First-principles data

r²SCAN with HSE06 band edges gives a MgAu/AlN(0001) Schottky junction (remark: this method failed its lab check) an electron barrier of 2.39 eV and a hole barrier of 3.22 eV.

r²SCAN+rVV10 predicts that P6_3/mmc Cd(0001) on top of Fd-3m Ti2C(111) has a work of separation of 3.28 J/m², a shortest distance across of 2.95 Å and a contact potential of -0.75 eV.

r2SCAN predicts that a Sc3RuC4/InAs(100) Schottky junction has an interface energy of -0.28 J/m².

r2SCAN gives a Rh/diamond(100) Schottky junction an interface energy of 3.52 J/m².

r²SCAN+rVV10 gives a vertical GeS/GaSe heterostructure of monolayers a binding energy of 15.32 meV/Å², a spacing of 3.39 Å and an interface dipole of 0.093 eV.

r²SCAN+rVV10 gives P2/c GdTaO4(11-1) on Pn-3m SiC2N4(100) a shortest distance across of 1.67 Å.

r2SCAN predicts that substitutional Mo on the Ti site at the TiC(111)/4H-SiC(000-1) interface (areal density 0.76 × 10¹⁴ cm⁻²) (remark: an idealized interface; this method failed its lab check on Si and Ge) has a segregation energy (from the interior of TiC) of 0.16 eV and a shift of the electron barrier (doped less clean) of 0.05 eV.

r2SCAN predicts that Hf3Rh5 on Ge(001) has an interface energy of 0.70 J/m².

r²SCAN+rVV10 gives Cmce P(010) on top of P2_1/c ZrO2(11-1) a work of separation of 0.38 J/m², a shortest distance across of 2.62 Å and an interface dipole of 0.06 eV.

r2SCAN gives Sb_Si at the HfSi2(010)/Si(001) interface (areal density 1.69 × 10¹⁴ cm⁻²) (remark: the contact is strongly strained; an idealized interface; this method failed its lab check) a segregation energy (from the interior of Si) of -0.69 eV, a segregation energy (from the interior of HfSi2) of 0.14 eV and a partition energy (inside HfSi2 less inside Si) of -0.83 eV.

r²SCAN+rVV10 gives F-43m ScNiSb(110) on top of I4_1/amd TiO2(101) a work of separation of 1.37 J/m², a shortest distance across of 1.96 Å and an interface dipole of -1.04 eV.

r²SCAN+rVV10 predicts that I-42d AgInTe2(001) on top of P4_2/mnm MgSb2O6(100) has a work of separation of 0.82 J/m², a shortest distance across of 2.02 Å and an interface dipole of -0.75 eV.

r²SCAN+rVV10 gives Fm-3m PrH2(110) on top of Pnnm RuAs2(010) (remark: this method failed a lab check: work of separation) a work of separation of 2.09 J/m².

r²SCAN with HSE06 band edges predicts that a Zr3In/Ge(100) Schottky junction (remark: this method failed its lab check) has an electron barrier of 0.32 eV and a hole barrier of 0.33 eV.

r²SCAN+rVV10 with HSE06 band edges predicts that R-3m Al4C3(0001) with a P3_121 Te(10-10) overlayer has a valence offset (film less substrate) of 0.17 eV and a conduction offset (film less substrate) of -1.57 eV.

r²SCAN+rVV10 predicts that polar orthorhombic hafnia-type ZrO2(100) covered by Ti(0001) (remark: this method failed its lab check) has a work of separation of 3.19 J/m², a work of adhesion (at most twice the metal's surface energy) of 3.19 J/m² and a contact angle of 71 degrees.